crystal; space group; method; result
rhombohedral Rb5BrF4; R-3m; a fit to the RPA's screening (on r²SCAN's bands); screening parameter 1.32 Å⁻¹
trigonal CsSnVO4 (cesium tin vanadium oxide); P-3m1; r²SCAN+rVV10; atomic volume 22.1 A^3/atom
YBiSe; P4/nmm; GGA-PBE; atomic volume 27.4 A^3/atom
trigonal Tl2GeAs2S6; P-3; r²SCAN; electron effective mass 0.38 m_0
orthorhombic Ga3PTe3; C222_1; HSE; formation energy per atom -0.41 eV/atom
orthorhombic CsK2BiO4 (cesium potassium bismuth oxide); Pmn2_1; a learned potential, harmonic, on a structure that the potential relaxed and DFT didn't; "lowest Γ-point optical phonon frequency from a machine-learned potential (negative if imaginary) 38 cm^-1; highest Γ-point phonon frequency without LO-TO splitting (machine-learning potential) 637 cm^-1; lowest cell-doubling zone-boundary phonon frequency (MLIP, imaginary modes shown as negative) -27 cm^-1; most negative phonon frequency (MLIP, 0 if no imaginary modes) -27 cm^-1; phonon ω_max (MLIP) 650 cm^-1"
KNa2BiF6; R3; r²SCAN; atomic volume 15.8 A^3/atom
rhombohedral Th2O2NF; R3m; HSE; net magnetic moment μ 0.00 μB per atom
monoclinic Li2CaSi3 (lithium calcium silicide); P2/c; r²SCAN, for the best-conducting or the mean polarisation; Epl of the lowest plasmon mode (best-conducting or average polarization) 14.57 eV
orthorhombic V2ReAl2Si4 (vanadium rhenium aluminum silicide); C222; r²SCAN; atomic volume 13.2 A^3/atom
hexagonal intermetallic PtCu; P6_3/mmc; PET-MAD scaled to r²SCAN, in a cluster expansion on structures that the potential relaxed and DFT didn't; "order–disorder transition temperature from an MLIP-based cluster expansion scaled to DFT 1124 K; onset temperature of the fully disordered phase (DFT-scaled ML-potential cluster expansion) 1635 K; antisite concentration at 1000 K from a DFT-scaled cluster expansion of a machine-learned potential 8.8 %; chemical ordering energy from a cluster expansion fitted to a machine-learning potential and rescaled to DFT 67 meV per atom"
orthorhombic intermetallic ScGa2; Imma; r²SCAN; formation energy per atom -0.62 eV/atom
MoSi2-type PdZr2; I4/mmm; r²SCAN with the coupling to phonons; electronic heat capacity coefficient γel (r2SCAN functional) 5.98 mJ/(mol K²)
orthorhombic RbNbS3 (rubidium niobium sulfide); Cmc2_1; r²SCAN+rVV10; atomic volume 25.8 A^3/atom
β-Li2TiO3; C2/c; r²SCAN+rVV10; net magnetic moment μ 0.00 μB per atom
orthorhombic RbHClF; Pmn2_1; r²SCAN; static dielectric constant κ 4.8
rhombohedral Sn2SeI2; R-3m; r²SCAN+rVV10 with independent particles and r²SCAN+rVV10's gap, where absorption reaches 1 per μm; E(α = 1 μm⁻¹) 1.48 eV
tetragonal AlAgGeSe4; I-4; r²SCAN; net magnetic moment μ 0.00 μB per atom
monoclinic K3Be4P5O18; C2; r²SCAN+rVV10; "ρ_calc 2.51 g/cm^3; E_compound − E_competing phases 28 meV per atom; cohesion energy 5.57 eV/atom"
cubic Ba2LuNbO6 (barium lutetium niobium oxide); Fm-3m; a calculation of effective masses (r²SCAN on HSE06's structure, without spin-orbit coupling); "minimum eigenvalue of the hole effective-mass tensor 1.91 m_0; hole effective mass in the heaviest direction 1.91 m_0; separation ΔE between the top valence band and the next lower band at the hole band edge 0.03 eV; minimum CB to CB+1 separation ΔE_min around the CBM 0.00 eV; smallest separation ΔE_min to the next band for near-edge hole states 0.00 eV; r2SCAN mean effective mass m* of the heavier carrier type 1.91 m_0"
orthorhombic Na2NiO2 (sodium nickel oxide); Cmc2_1; HSE; calculated lowest direct bandgap 4.05 eV
rhombohedral NbSBr; R3m; HSE; calculated band-gap energy 1.02 eV
trigonal RbTlS (rubidium thallium sulfide); P3m1; r²SCAN, of the electrons alone; refractive index 2.247
LuAlTeO6; P312; HSE; calculated lowest direct bandgap 5.55 eV